DFT results

* ZrO₂ + 6.25 at.% Ge + 6.25 at.% Ce (cation basis), orthorhombic Pbca, antipolar, stress-free, one quasi-random Zr28Ge2Ce2O64 cell: DFT-LDA (remark: not checked against measurements) shortest pseudocubic lattice parameter 5.005 angstrom, intermediate pseudo-cubic cell parameter 5.042 angstrom, largest of the three pseudocubic cell lengths 5.200 angstrom
* wurtzite ZnO, pair made of N substituting for O and a vacancy on the Zn sublattice, net spin 1 μB at charge 0 and 2 μB at charge -1, in a metastable form at charge 0: r2SCAN + one-dimensional multiphonon theory with HSE06 coupling (remark: one charge is never the lowest (negative U); may be a broken-symmetry spin state; near or past the s-wave limit, so it only shows fast capture; such values missed their lab check badly, and real capture can be far faster) direct MPE hole capture cross section at 300 K (initial charge -1) 1.7e-13 cm²
* Si-C bond rupture in the SiF₃-CH₂F model cluster by OH⁻(aq), representing a pristine or plasma-processed low-k film, 3 further explicit waters, etchant at 1 mol/L, associative path: B3LYP-D4/C-PCM (remark: this method missed its lab check) Gibbs free energy increase at 25 °C between the two points that define the ωB97M-V barrier 147.6 kJ/mol
* ScAl (Pm3̄m, No. 221), Fe substituting for Al: RPBE on r2SCAN geometries magnetic moment on the Fe atom 1.82 Bohr magnetons
* dimerized Ge(100) (2×1) fully covered by OH/H pairs, one per dimer, with the OH groups in line along one side of the row, N atom (in C6H18N3Sn; bonded to 2 C and Sn; one of 3 alike) of the adsorbed product of the step O-H* + Sn(NMe2)4 → O-Sn(NMe2)3* + HNMe2, coverage 0.78 per nm²: PBEsol ΔSCF on r2SCAN+rVV10 geometries (remark: its lab check passed, but had no case like this; the product may have lower forms) EB(N 1s) (adsorbate-free surface E_vac = 0, calibrated to one experimental line) 403.20 eV
* Zn-Hf co-doped wurtzite AlN with 8.33% Zn and 8.33% Hf on the cation sites, (0001) film at +3% biaxial strain, one quasi-random Al40Zn4Hf4N48 cell, uniform polarization reversal through the layered hexagonal structure: r2SCAN meta-GGA (remark: not checked against measurements) ΔEsw (switching barrier) 178.1 meV per formula unit, energy of the switched state relative to the initial state, with the dopant sites unchanged -1.1 meV per formula unit, spontaneous polarization Ps (half the switched charge along c) 110.3 μC cm⁻²
* diffusion of Pt along the fcc Rh Σ5 (310)[001] symmetric tilt GB: DFT (PBEsol) (remark: the same calculation in r2SCAN missed its lab check) substitutional Pt energy relative to the most stable Pt site there 0.00 eV, excess energy of the Pt_Rh–V_Rh defect complex over the most favorable Pt state there 1.35 eV, Pt interstitial(cy) energy relative to the Pt ground-state configuration there 1.15 eV
* amorphous In-Ga-Zn-O (In:Ga:Zn = 2:1:2), O atom (bonded to 3 In and 1 Ga; 3.12 Å from the defect) at an O vacancy holding one H (charge -1; as H on metal; the missing O was bonded to 3 In and 1 Ga; nearest metals Ga at 1.8 Å, In at 2.2 Å, In at 2.4 Å, In at 2.5 Å and Ga at 3.4 Å): r2SCAN meta-GGA (remark: not checked against measurements; a learned potential made the glass; it may ionize in a larger cell; metals trap two of the electrons, and in HSE06 such forms are almost never as stable as charge +1; without the cell's charged background, about 0.2 eV higher per unit of positive charge; with the core hole its sign may differ) O 1s binding energy shift without final-state effects, relative to the O average in the defect-free film 0.30 eV, initial-state ΔBE(O 1s) vs. the same atom without the defect 0.03 eV
* diffusion of the N self-interstitial along the Σ11 (113)[1-10] symmetric tilt grain boundary in rock-salt TiN: r2SCAN meta-GGA (remark: not checked against measurements) defect segregation energy with respect to bulk TiN (negative = bound) -5.31 eV
* OsAl (Pm3̄m, No. 221), vacancy-mediated Rh diffusion, on Al's site, paired with a vacancy of Al, rich limits set by the pure elements or spontaneous vacancies, ignoring other compounds: PBEsol on r2SCAN geometries (remark: the same calculation in r2SCAN missed its lab check; a lower, disordered structure isn't counted; an upper bound; diffusion in real samples may be far faster) Ea for diffusion, equilibrium cv, Os-rich 5.94 eV, Ea for diffusion, equilibrium cv, Al-rich 6.65 eV
* TaBr₅/Si-terminated TaSi₂(101̄2) with an Cl precoverage of 7.9 nm⁻², 1.53 nm² cell: r2SCAN+rVV10//rev-vdW-DF2 (remark: the same calculation in rev-vdW-DF2 missed its lab check on clean surfaces; the surface itself rearranges; the layer rearranges into a lower form than its reference; an adsorbed state may be short-lived; may include a further rebuilding of the surface; the clean surface was searched harder than the layer; it binds differently on the clean surface) weakening of adsorption relative to the clean surface (positive if weaker) 1.70 eV
* Al-site Zn near the a-Al₂O₃/a-In₃GaZn₂O₈ interface, 2.3 Å into the amorphous Al2O3 from interface 2, at a site bonded to 4 O: TASK (remark: one site in one model; one charge is only metastable; the glass itself may hold the carrier; the same calculation in HSE06 missed its lab check) Et − Ev (0/-1), a-In₃GaZn₂O₈ -0.28 eV
* germanium vacancy (V_Ge) near the interface of SiO₂ with (001)-oriented Si₀.₅Ge₀.₅ biaxially strained to match silicon, 9.0 Å into the Si0.5Ge0.5 from interface 2, at a site bonded to 2 Ge + 2 Si, Fermi level at the VBM of Si0.5Ge0.5, against Ge: HSE06 hybrid DFT (remark: one site in one model; the defect moves or rebonds away from this site; not checked against measurements) formation energy (q = -3) 5.03 eV
* baddeleyite-type HfO₂, pair made of In substituting for Hf and Nb substituting for Hf, in its lowest form at each charge: HSE06 hybrid DFT (remark: not checked against measurements) (+1/0) level relative to the valence band maximum 0.40 eV, pressure coefficient of the (+1/0) charge transition level with respect to the valence band edge -3 meV/GPa, shift per unit pressure of the (+1/0) trap depth measured from the conduction band edge, EC − ET 4 meV/GPa
* amorphous InGaZnO4 of low density (5.24 g/cm³), O atom (neighbours Zn at 1.89 Å (which has 3 O), In at 2.11 Å (5 O), In at 2.17 Å (5 O); 2.7 Å from the defect) at an O vacancy (charge 0; the missing O was bonded to 2 Ga and 1 Zn; nearest metals Ga at 1.4 Å, Ga at 1.6 Å, Zn at 2.2 Å, Ga at 3.3 Å and In at 3.3 Å), 1 eV broadening, energy scale calibrated to ZnO's measured peak: LAK with a full core hole on r2SCAN geometries (remark: such values missed their lab check; a learned potential made the glass) O K-edge absorption onset at a cross section of 0.25 Mb 531.37 eV, spectral centroid Ec of the oxygen K-edge absorption in the range 528 to 548 eV 538.10 eV, energy of the 1st of 2 peaks in the oxygen K-edge X-ray absorption spectrum 533.0 eV, O K-edge absorption peak energy (2nd of 2 peaks) 536.5 eV
* baddeleyite (ZrO₂), pair made of Al substituting for Zr and N substituting for O, charge +3, spin 1/2, on the O site with 3 Zr at a mean 2.09 Å, about C1 symmetry, nucleus: O with 1 N at 1.35 Å and 2 Zr at 2.19 to 2.31 Å, 1.35 Å from the atom with the most spin: HSE06 hybrid DFT ¹⁷O A-tensor eigenvalue of smallest magnitude 8.51 MHz, ¹⁷O HFC principal value Aii (second largest in magnitude) 10.9 MHz, oxygen-17 hyperfine interaction tensor eigenvalue farthest from zero -52.7 MHz, core spin-polarisation contribution to A_iso(¹⁷O) 14.5 MHz
* gaseous WCl5(OSiMe3), name: pentachloro(trimethylsiloxo)tungsten: B2GP-PLYP-D3(BJ)//ωB97X-D3(BJ) (remark: not checked against measurements) ionization energy without geometry relaxation 10.35 eV, EA_vert 3.27 eV, adiabatic electron affinity 3.56 eV, vertical electron detachment energy of the anion 3.72 eV
* PtAl2 (Fm-3m), free-standing 0.46 nm diameter [110] nanowire, 4 atoms per repeat, as Al3Pt: r2SCAN meta-GGA bond deficit of the ideal cut normalised to the bulk bond count (r_cut = 3.07 Å) 58 %, share of atoms with fewer nearest neighbours than in the bulk (ideal cut) 100 %
* aqueous-phase rupture of the Si–N linkage in Si(CH₂SiH₃)(OH)₂-NHSiH₃, a cluster mimicking SiCN, by a pair of HF molecules, 3 further explicit waters, etchant at 1 mol/L, its parts already together, associative path: ωB97M-V/C-PCM//B3LYP-D4 (remark: this method missed its lab check; the change with temperature is unreliable; ωB97M-V's Si-N barriers are far below those from measured etch rates) log10 of the per-bond transition state theory rate in s⁻¹ at 80 °C with 1 M preformed etchant complex 4.7
* zinc-blende GaAs (F-43m), As on Ga's site next to O on As's site, charge 0, spin 1/2, about C3v symmetry, nucleus: O with 3 Ga at 1.98 Å, part of the defect, 3.11 Å from the atom with the most spin: HSE06 hybrid DFT (remark: this charge is never the stable one; the cell is far too small for this state) isotropic hyperfine interaction with the oxygen-17 nucleus -177 MHz, anisotropic ¹⁷O hyperfine coupling constant b (A∥ = a + 2b) -1.86 MHz, quadrupolar coupling constant χ of oxygen-17 8.13 MHz, asymmetry parameter η 0.00, atomic spin population (Voronoi partitioning) 0.040 electrons, atomic s spin population ρs (PAW sphere) 0.018 electrons
* monoclinic Ga₂O₃, Rh substituting for Ga, octahedral Ga site, neutral: r2SCAN meta-GGA distance between Rh and its 4 nearest O neighbours 2.03 angstrom, k_stretch(Rh–O) for the 4 nearest O atoms 9.7 eV/Å², 5th to 6th shortest Rh–O interatomic distance 2.07 angstrom, Rh–O stretching force constant for the 5th to 6th nearest O atoms 7.4 eV/Å²
* otherwise clean AlAs(110), reaction AsH2C(CH3)3(g) + CH3* → AsHC(CH3)3* + CH4(g) (exchange with a surface group; the molecule's H atom bonds to the surface group's C atom, and the rest of the molecule stays on the surface) at a surface Al atom, a neighbouring As bears H, 1.36 nm² cell: RPBE//r2SCAN+rVV10 (remark: not checked against measurements) adsorption energy before reaction, E(adsorbed) − E(separated) -0.28 eV, energy change on going from the separated reactants to the separated products -0.36 eV, energy change from the separated reactants to the separated products, at the energetically preferred site found -0.35 eV, pre-desorption reaction energy, from separated reactants to adsorbed products -0.12 eV, ΔE_des of the gaseous product -0.25 eV
* 11.6 HF nm⁻² on initially bare hexagonal La₂O₃(0001), removal of one surface atom as H2O(g), 1.20 nm² cell: r2SCAN+rVV10 (remark: not checked against measurements; a rebuilt layer, which a real surface needn't reach; an upper bound) E_rem, lowest value among the sites found, any ligands sourced from the surface 1.06 eV
* Pd₂Si (P6̄2m, No. 189), He interstitial, most stable site, He next to 9 Pd and 2 Si, host Si displaced off the lattice sites: r2SCAN meta-GGA smallest ħω of the three localized He modes in a rigid host lattice 48 meV, He LVM energy (middle of 3 modes, fixed host) 48 meV, highest He vibrational frequency ħω in the rigid-lattice approximation 61 meV